r2SCAN+rVV10 predicts that a Pt (001) coating on Ti-terminated 312 MAX-type Ti3AlC2 (0001) (remark: this method failed its lab check) has a work of separation of 6.77 J/m², a work of adhesion (at most twice the metal's surface energy) of 5.00 J/m² and a contact angle of 0 degrees.
r2SCAN+rVV10 with HSE06 band edges gives orthorhombic Cs2S3 (010) deposited on chalcopyrite CaGeN2 (001) a valence offset (film less substrate) of -0.19 eV and a conduction offset (film less substrate) of -1.78 eV.
r2SCAN+rVV10 with HSE06 band edges predicts that a cubic Fe (100) contact to MoSi2-type OsAl2 (001) (remark: this method failed a lab check: a barrier's change between two metals on one substrate) has an electron barrier of 0.39 eV and a hole barrier of 0.65 eV.
r2SCAN+rVV10 predicts that I41md TaP(101) on F-43m InAs(110) (remark: this method failed a lab check: work of separation) has a work of separation of 1.79 J/m².